Task: estimate the HSE06 result for C on O's site in monoclinic ZrO2 (P21/c) (charge +3, spin 1/2, on the O site with 3 Zr at a mean 2.09 Å, about C1 symmetry, nucleus: Zr with 6 O at 2.06 to 2.21 Å and 1 C at 2.33 Å, 2.33 Å from the atom with the most spin) (remark: the isotropic part lacks core polarization).
Answer: ⁹¹Zr anisotropic hyperfine coupling constant b (A∥ = a + 2b) -11.7 MHz

Task: estimate the PBEsol on HSE06 geometries result for the complex formed by a native O interstitial and a native O interstitial (Oᵢ–Oᵢ) in ordered Hf₀.₅Zr₀.₅O₂ (Pc) (polar orthorhombic phase, Hf and Zr in alternate (001) planes, charge +1, spin 1/2, about C1 symmetry, nucleus: Zr with 7 O at 2.04 to 2.25 Å, 2.18 Å from the atom with the most spin) (remark: this charge is never the stable one; the isotropic part lacks core polarization).
Answer: ⁹¹Zr anisotropic hyperfine coupling constant b (A∥ = a + 2b) -0.53 MHz